First-principles data

We ran r2SCAN meta-GGA on the stannite-type Cu<sub>2</sub>CdSnSe<sub>4</sub>(101) surface (a half layer of Cd termination above Se) and found that its surface energy σ is 0.51 J/m^2. When the orthorhombic RuIrO<sub>4</sub>(100) surface in Cmmm, #65 (O termination above RuIrO<sub>2</sub>) is calculated with r2SCAN meta-GGA, the surface energy σ is 1.64 J/m^2. We ran r2SCAN meta-GGA on the (100) surface of La2C3 in I-43d (ending in half a plane of C over La2C) and found that its surface energy σ is 0.95 J/m^2. When the orthorhombic BaAlF<sub>5</sub>(110) surface in P2<sub>1</sub>2<sub>1</sub>2<sub>1</sub>, #19 (a half layer of F termination above F) is calculated with r2SCAN meta-GGA, the surface energy σ is 0.41 J/m^2. We ran r2SCAN meta-GGA on the rhombohedral CaGa<sub>2</sub>As<sub>2</sub>(10-11) surface in R-3m, #166 (Ga termination above As) and found that its surface energy σ is 0.81 J/m^2. We ran r2SCAN meta-GGA on the rhombohedral Zr<sub>3</sub>Ru<sub>4</sub>In(01-12) surface in R-3m, #166 (a half layer of Zr termination above 2 Ru) and found that its surface energy σ is 2.45 J/m^2. When the cubic K<sub>3</sub>SbSe<sub>3</sub>(110) surface in P2<sub>1</sub>3, #198 (K termination above Se and 2 Se) is calculated with r2SCAN+rVV10, the surface energy σ is 0.38 J/m^2. When the monoclinic HgCd<sub>5</sub>O<sub>6</sub>(131) surface in C2/m, #12 (HgCd<sub>5</sub>O<sub>6</sub> termination above HgCd<sub>5</sub>O<sub>6</sub>) is calculated with r2SCAN meta-GGA, the surface energy σ is 0.68 J/m^2. We ran r2SCAN meta-GGA on the (010) surface of ThOs2B2 in Fddd (ending in B over ThOs2) and found that its surface energy σ is 2.33 J/m^2. When the L12 Mn<sub>3</sub>Rh(110) surface (a half layer of MnRh termination above 2 Mn) is calculated with r2SCAN meta-GGA, the surface energy σ is 2.02 J/m^2. We ran r2SCAN meta-GGA on the orthorhombic MgZnS<sub>2</sub>(010) surface in Pna2<sub>1</sub>, #33 (MgZnS<sub>2</sub> termination above MgZnS<sub>2</sub>, pattern: 1 of 2 that end so) and found that its surface energy σ is 0.56 J/m^2. We ran r2SCAN meta-GGA on the (101) surface of GdCoC in P42/mmc (ending in half a plane of Co over Gd) and found that its surface energy σ is 1.74 J/m^2. We ran r2SCAN meta-GGA on the (01-12) surface of MnNi3Al2 in P-3m1 (ending in MnNi3Al2 over MnNi3Al2) and found that its surface energy σ is 1.87 J/m^2. We ran r2SCAN+rVV10 on the monoclinic CoBi<sub>3</sub>(001) surface in P2<sub>1</sub>/c, #14 (Bi termination above Bi and CoBi) and found that its surface energy σ is 0.38 J/m^2. When the (011) surface of RbTiBr3 in P-1 (ending in RbBr over 2 Br) is calculated with r2SCAN+U+rVV10, the surface energy σ is 0.17 J/m^2. We ran r2SCAN+U+rVV10 on the (10-10) surface of Cs3W2Cl9 in P63/mmc (ending in half a plane of CsCl over 2 Cl, CsW, Cl, 2 Cl, Cl, CsW, 2 Cl, CsCl and 2 Cl) and found that its surface energy σ is 0.18 J/m^2. We ran r2SCAN meta-GGA on the (100) surface plane of naldrettite (Pd<sub>2</sub>Sb) (Pd<sub>2</sub>Sb termination above Pd<sub>2</sub>Sb) and found that its surface energy σ is 0.97 J/m^2. When the monoclinic Ca<sub>2</sub>MnTa<sub>2</sub>O<sub>8</sub>(001) surface in C2/c, #15 (a half layer of O termination above 2 O, O, Ca<sub>2</sub>MnTa<sub>2</sub>, O, 2 O, 2 O and 2 O) is calculated with r2SCAN+U, the surface energy σ is 0.85 J/m^2. We ran r2SCAN+rVV10 on the monoclinic InTeCl(110) surface in P2<sub>1</sub>/c, #14 (Cl termination above TeCl) and found that its surface energy σ is 0.23 J/m^2. We ran r2SCAN meta-GGA on the hexagonal GdH<sub>3</sub>(10-10) surface in P6<sub>3</sub>/mmc, #194 (a half layer of H termination above GdH<sub>2</sub>) and found that its surface energy σ is 0.76 J/m^2. We ran r2SCAN meta-GGA on the (110) surface of PrCd in Pm-3m (ending in PrCd over PrCd) and found that its surface energy σ is 0.86 J/m^2. We ran r2SCAN meta-GGA on the hexagonal Y<sub>3</sub>Mg<sub>3</sub>Ir<sub>2</sub>Pd(10-10) surface in P-62m, #189 (Y termination above Ir) and found that its surface energy σ is 1.25 J/m^2. We ran r2SCAN meta-GGA on the hexagonal Al<sub>7</sub>C<sub>3</sub>N<sub>3</sub>(10-10) surface in P6<sub>3</sub>mc, #186 (Al<sub>4</sub>CN<sub>2</sub> termination above Al<sub>6</sub>C<sub>4</sub>N<sub>2</sub>) and found that its surface energy σ is 1.56 J/m^2. When the orthorhombic BaCaSi(100) surface in Pnma, #62 (Ba termination above Ca) is calculated with r2SCAN meta-GGA, the surface energy σ is 0.58 J/m^2. We ran r2SCAN+rVV10 on the orthorhombic BaZnS<sub>2</sub>(001) surface in Pnma, #62 (S termination above Ba) and found that its surface energy σ is 0.74 J/m^2. We ran r2SCAN+rVV10 on the monoclinic C<sub>8</sub>H<sub>12</sub>MgN<sub>2</sub>O<sub>8</sub>(001) surface in P2<sub>1</sub>/c, #14 (a half layer of O termination above H, 2 H, O, C, CHO, CH<sub>2</sub>N, MgC<sub>2</sub>O<sub>2</sub>, CH<sub>2</sub>N, CHO, C, O, 2 H, H, 2 O and H) and found that its surface energy σ is 0.32 J/m^2. We ran r2SCAN meta-GGA on the (100) surface of Rb2WO4 in C2/m (ending in Rb over O) and found that its surface energy σ is 0.23 J/m^2. When the monoclinic AuAsO<sub>4</sub>(021) surface in C2/c, #15 (O termination above a half layer of Au and As) is calculated with r2SCAN meta-GGA, the surface energy σ is 0.96 J/m^2. We ran r2SCAN meta-GGA on the cubic CaCu<sub>3</sub>O<sub>4</sub>(111) surface in Pm-3n, #223 (a half layer of Ca termination above Cu<sub>3</sub>O<sub>4</sub>) and found that its surface energy σ is 1.26 J/m^2. We ran r2SCAN meta-GGA on the orthorhombic Na<sub>2</sub>CdCl<sub>4</sub>(010) surface in Pbam, #55 (Cl termination above Na) and found that its surface energy σ is 0.27 J/m^2. We ran r2SCAN meta-GGA on the orthorhombic Sr<sub>3</sub>Ca<sub>3</sub>Au<sub>4</sub>(010) surface in Amm2, #38 (a half layer of Ca termination above Sr) and found that its surface energy σ is 0.65 J/m^2. When the orthorhombic LaGe<sub>5</sub>(011) surface in Immm, #71 (a half layer of La termination above Ge) is calculated with r2SCAN meta-GGA, the surface energy σ is 0.85 J/m^2.